Calculations on the gas-phase dissociation TiCl(OMe)2 → Ti(OMe)2 + Cl with ωB97M-V//ωB97X-D3(BJ) (remark: not checked against measurements) yield an energy required to break the bond at T = 0 K of 4.90 eV.